Computed values

Ge37S50Se13 glass was studied in r²SCAN+rVV10 (remark: a learned potential made the glass), where its mean Born effective charge of germanium equals 2.50 e, its mean Born effective charge of sulfur equals -1.53 e and its mean Born effective charge of selenium equals -1.21 e. Within r²SCAN+rVV10, Sn0.61Ge0.25In0.14O1.93 glass (remark: a learned potential made the glass) is found to have a mean Born effective charge of germanium of 3.73 e, a mean Born effective charge of indium of 3.45 e, a mean Born effective charge of oxygen of -2.04 e and a mean Born effective charge of tin of 4.13 e. amorphous Al39Ba25Zr20Si16 oxide was studied in r²SCAN+rVV10 (remark: a learned potential made the glass), where its mean Born effective charge of aluminum equals 2.67 e, its mean Born effective charge of barium equals 2.69 e, its mean Born effective charge of oxygen equals -2.00 e, its mean Born effective charge of silicon equals 3.11 e and its mean Born effective charge of zirconium equals 4.42 e. As18Sb27Se55 glass was studied in r²SCAN+rVV10 (remark: a learned potential made the glass), where its mean Born effective charge of arsenic equals 1.13 e, its mean Born effective charge of antimony equals 3.02 e and its mean Born effective charge of selenium equals -1.88 e. In0.6Sn0.24Si0.16O1.7 glass was studied in r²SCAN+rVV10 (remark: a learned potential made the glass), where its mean Born effective charge of indium equals 3.27 e, its mean Born effective charge of oxygen equals -2.03 e, its mean Born effective charge of silicon equals 3.31 e and its mean Born effective charge of tin equals 3.99 e. Ge17Sb18Te65 glass was studied in r²SCAN+rVV10 (remark: a learned potential made the glass), where its mean Born effective charge of germanium equals 2.16 e, its mean Born effective charge of antimony equals 3.58 e and its mean Born effective charge of tellurium equals -1.56 e. Within r²SCAN+rVV10, amorphous Si61Y39 oxide (remark: a learned potential made the glass) is found to have a mean Born effective charge of oxygen of -1.89 e, a mean Born effective charge of silicon of 3.26 e and a mean Born effective charge of yttrium of 3.63 e. Within r²SCAN+rVV10, Ti0.4Al0.33Hf0.27O1.835 glass (remark: a learned potential made the glass) is found to have a mean Born effective charge of aluminum of 3.16 e, a mean Born effective charge of hafnium of 5.02 e, a mean Born effective charge of oxygen of -2.33 e and a mean Born effective charge of titanium of 4.69 e. amorphous Hf41Al39Si20 oxynitride with 45% N was studied in r²SCAN+rVV10 (remark: a learned potential made the glass), where its mean Born effective charge of aluminum equals 2.91 e, its mean Born effective charge of hafnium equals 4.58 e, its mean Born effective charge of nitrogen equals -2.74 e, its mean Born effective charge of oxygen equals -2.29 e and its mean Born effective charge of silicon equals 3.29 e. Within r²SCAN+rVV10, As39Se48Te13 glass (remark: a learned potential made the glass) is found to have a mean Born effective charge of arsenic of 1.59 e, a mean Born effective charge of selenium of -1.26 e and a mean Born effective charge of tellurium of -0.17 e. Si0.78B0.12Al0.1OxNy glass (N/(N+O) = 0.2) was studied in r²SCAN+rVV10 (remark: a learned potential made the glass), where its mean Born effective charge of aluminum equals 2.68 e, its mean Born effective charge of boron equals 2.00 e, its mean Born effective charge of nitrogen equals -1.97 e, its mean Born effective charge of oxygen equals -1.69 e and its mean Born effective charge of silicon equals 3.19 e. Within r²SCAN+rVV10, Si–H glass (76 at.% Si and 24 at.% H, 2.041 g/cc) (remark: a learned potential made the glass) is found to have a mean Born effective charge of hydrogen of -0.61 e and a mean Born effective charge of silicon of 0.19 e. Within r²SCAN+rVV10, Si0.66Ca0.34OxNy glass (N/(N+O) = 0.19) (remark: a learned potential made the glass) is found to have a mean Born effective charge of calcium of 2.38 e, a mean Born effective charge of nitrogen of -2.14 e, a mean Born effective charge of oxygen of -1.82 e and a mean Born effective charge of silicon of 3.10 e. In0.37Sn0.34Zn0.29O1.525 glass was studied in r²SCAN+rVV10 (remark: a learned potential made the glass), where its mean Born effective charge of indium equals 3.29 e, its mean Born effective charge of oxygen equals -2.10 e, its mean Born effective charge of tin equals 3.99 e and its mean Born effective charge of zinc equals 2.19 e. Within r²SCAN+rVV10, amorphous In46Al35Sn11Zn8 oxide (remark: a learned potential made the glass) is found to have a mean Born effective charge of aluminum of 2.80 e, a mean Born effective charge of indium of 3.22 e, a mean Born effective charge of oxygen of -2.02 e, a mean Born effective charge of tin of 3.96 e and a mean Born effective charge of zinc of 2.13 e. Within r²SCAN+rVV10, Sb8Se92 glass (remark: a learned potential made the glass) is found to have a mean Born effective charge of antimony of 2.66 e and a mean Born effective charge of selenium of -0.23 e.